Q: What does r2SCAN+rVV10 give for a C atom (in C7H6O; bonded to H, O and C, and to N of the surface) of reacted benzaldehyde (inserted into a surface Si-N bond) on amorphous Si₃N₄ surface with 4.3 NH₂ and 4.3 NH groups per nm² (areal coverage of 0.86 per square nanometer) (remark: one small patch, and a learned potential made the glass; the surface is metastable, as it has a lower form; other products may be lower)?
A: The bonded C–H distance is 1.10 angstrom, the bonded C–O distance is 1.41 angstrom, the bonded C–C distance is 1.51 angstrom, the adsorbate–surface C–N bond length is 1.47 angstrom and the z coordinate relative to the highest non-hydrogen atom of the slab without adsorbate is -0.7 angstrom.

Task: estimate the r2SCAN+rVV10 result for a C atom (bonded to H and 2 C, and to Ir of the surface; C-C 1.42 to 1.49 Å, C-surface Ir 2.23 Å) of intact adsorbed pyrrole on Ir(111), with a quarter layer of O in fcc hollows (2×2) (coverage 0.98 per nm²) (remark: a bond of the surface opens).
Answer: bonded C–H distance 1.08 angstrom and z coordinate relative to the highest non-hydrogen atom of the slab without adsorbate 1.0 angstrom

Q: What does r2SCAN+rVV10 give for a C atom (in CH3O2S; bonded to 3 H and S) of reacted MeSO3H (split into CH3O2S (on Co) and OH (on Co)) on adsorbate-free Co (0001) facet (areal coverage of 1.19 per square nanometer) (remark: other products may be lower)?
A: The bonded C–H distance is 1.09 angstrom, the bonded C–S distance is 1.79 angstrom and the z coordinate relative to the highest non-hydrogen atom of the slab without adsorbate is 3.5 angstrom.

Q: What does r2SCAN+rVV10 give for a C atom (bonded to H, 2 C and Pt; C-C 1.41 to 1.43 Å, C-Pt 2.33 Å; one of 2 alike) of gaseous trimethyl(methylcyclopentadienyl)platinum (Pt(MeCp)Me3) (isolated molecule)?
A: The bonded C–H distance is 1.08 angstrom.

Q: What does r2SCAN+rVV10 give for a C atom (in C2H6Al; bonded to 3 H and Al) of reacted AlMe2Cl (split into C2H6Al (on Mo) and Cl (on Mo)) on adsorbate-free Mo (110) facet (areal coverage of 0.89 per square nanometer) (remark: other products may be lower)?
A: The bonded C–H distance is 1.09 angstrom, the bonded C–Al distance is 1.96 angstrom and the z coordinate relative to the highest non-hydrogen atom of the slab without adsorbate is 3.9 angstrom.

Q: What does r2SCAN+rVV10 give for a C atom (bonded to H, O and 2 C) of intact adsorbed AlMe2(OiPr) on clean amorphous InGaZnO₄ surface (areal coverage of 0.86 per square nanometer) (remark: one small patch, and a learned potential made the glass)?
A: The bonded C–H distance is 1.10 angstrom, the bonded C–O distance is 1.46 angstrom, the shortest C–C bond length is 1.51 angstrom, the longest C–C bond length is 1.52 angstrom and the z coordinate relative to the highest non-hydrogen atom of the slab without adsorbate is 1.3 angstrom.

Task: estimate the r2SCAN+rVV10 result for a C atom (in CH3; bonded to 3 H, and to Ge of the surface) of reacted AlMe3 (split into C2H6Al (on Ge) and CH3 (on Ge)) on bare Ge(100) p(2×2) surface with tilted dimers (areal coverage of 0.78 per square nanometer) (remark: other products may be lower).
Answer: bonded C–H distance 1.09 angstrom, adsorbate–surface C–Ge bond length 1.97 angstrom and z coordinate relative to the highest non-hydrogen atom of the slab without adsorbate 1.4 angstrom

Task: estimate the r2SCAN+rVV10 result for a C atom (bonded to H and 2 C; one of 5 alike) of intact adsorbed SiPh(OMe)3 on hydroxylated monoclinic HfO₂ (1̄11) facet with 2.3 terminal OH and 2.3 μ-OH groups per nm² (areal coverage of 0.76 per square nanometer).
Answer: bonded C–H distance 1.08 angstrom, bonded C–C distance 1.39 angstrom and z coordinate relative to the highest non-hydrogen atom of the slab without adsorbate 2.8 angstrom